adsorbed CHCCHCHC on Ir(111) was studied in r2SCAN+rVV10//rev-vdW-DF2 (remark: the same calculation in rev-vdW-DF2 missed its lab check), where its formation energy w.r.t. CH$_{4}$(g) + H$_{2}$(g) equals 5.15 eV.
Within DFT (r2SCAN), N on O's site in amorphous In-Ga-Zn oxide (In:Ga:Zn = 2:1:2) (at an O site originally bonded to Ga at 1.82 Å, In at 2.17 Å, In at 2.27 Å, In at 2.31 Å, Fermi level at the conduction band minimum, against ½N2 and ½O2) (remark: a learned potential made the glass; not checked against measurements, and a related check on crystals missed; one site in one model) is found to have a defect formation energy E^f[X^q] for q = +1 of 5.66 eV and a defect formation energy E^f[X^q] for q = -1 of 3.67 eV.
Within r2SCAN+rVV10//rev-vdW-DF2, adsorbed SiCl$_{2}$SiCl$_{3}$ on Si-terminated CoSi$_{2}$(111) (remark: the same calculation in rev-vdW-DF2 missed its lab check) is found to have a formation energy referenced to gas-phase HCl, SiH$_{4}$ and H$_{2}$ of -5.41 eV.
Within rev-vdW-DF2, CCHC adsorbed on Rh(111) already carrying 4.0 I adatoms per square nanometre (A = 1.01 nm²) (remark: this method missed its lab check on clean surfaces) is found to have a formation energy w.r.t. CH$_{4}$(g) + H$_{2}$(g) of 4.42 eV and a ΔE$_{ads}$ relative to the clean surface (positive = weaker adsorption) of 0.56 eV.
Within RPBE//rev-vdW-DF2, the CNH adsorbate on the NiAl(110) slab with mixed Al–Ni termination and a pre-existing adlayer of 6.4 CN units per nm² (A = 0.94 nm²) (remark: the same calculation in rev-vdW-DF2 missed its lab check on clean surfaces; the layer rearranges into a higher form than its reference, and a lower one may exist) is found to have a formation energy referenced to gas-phase CH$_{4}$, NH$_{3}$ and H$_{2}$ of 3.34 eV and a ΔE$_{ads}$ relative to the clean surface (positive = weaker adsorption) of 0.46 eV.
Within HSE06 (relaxed in HSE06), interstitial chlorine in amorphous indium gallium zinc oxide (In:Ga:Zn = 1:1:2) (at a site where it rests at charge -1 as a chloride ion, with Cl bonded to In at 2.59 Å, Zn at 2.71 Å, In at 2.90 Å, Fermi level at the conduction band minimum, against ½Cl2) (remark: a learned potential made the glass; not checked against measurements; one site in one model) is found to have a defect formation energy E^f[X^q] for q = -1 of -1.27 eV.
adsorbed CH$_{2}$C(O)O on Mo(111) was studied in optB88-vdW//rev-vdW-DF2 (remark: the same calculation in rev-vdW-DF2 missed its lab check), where its formation energy referenced to gas-phase CH$_{4}$, H$_{2}$O and H$_{2}$ equals 0.06 eV.
C2 adsorbed on Ru(10-11) was studied in RPBE//rev-vdW-DF2 (remark: the same calculation in rev-vdW-DF2 missed its lab check), where its formation energy w.r.t. CH$_{4}$(g) + H$_{2}$(g) equals 3.27 eV.
Within DD-PBE0, a substitutional nitrogen impurity (N_O) in low-density (4.75 g cm⁻³) amorphous InGaZnO$_{4}$ (site bonds in the undoped host: Ga–O 1.83 Å, Zn–O 2.00 Å, In–O 2.06 Å, E$_{F}$ = E$_{VBM}$ + E$_{g}$, atomic references ½N$_{2}$ and ½O$_{2}$) (remark: a learned potential made the glass; not checked against measurements, and a related check on crystals missed; one site in one model) is found to have a defect formation energy E^f[X^q] for q = +1 of 6.49 eV and a defect formation energy E^f[X^q] for q = -1 of 3.35 eV.
Hf(N(CH3)2)Cp adsorbed on Hf/N-terminated HfN(100) was studied in rev-vdW-DF2 (remark: this method missed its lab check; the program warned about an electronic state), where its formation energy referenced to solid Hf and gas-phase CH$_{4}$, NH$_{3}$ and H$_{2}$ equals 4.66 eV.
CH$_{2}$NH$_{2}$ adsorbate on Ni-terminated δ-Ni$_{2}$Si(100) (lattice axes b < a < c) was studied in RPBE//rev-vdW-DF2 (remark: the same calculation in rev-vdW-DF2 missed its lab check), where its formation energy referenced to gas-phase CH$_{4}$, NH$_{3}$ and H$_{2}$ equals 1.24 eV.
adsorbed C2 on Co(0001) was studied in optB88-vdW//rev-vdW-DF2 (remark: the same calculation in rev-vdW-DF2 missed its lab check), where its formation energy w.r.t. CH$_{4}$(g) + H$_{2}$(g) equals 3.44 eV.